Computed values

LaYAl2O6 (space group I-42m) | PBE (remark: doubtful) | hole mass (harmonic mean over directions) 1.108 m_e
Ca2Br3Cl (space group Pm) | r2SCAN | shortest distance from Cl to its first shell of neighbours 2.764 Å | longest distance from Cl to its first shell of neighbours 2.764 Å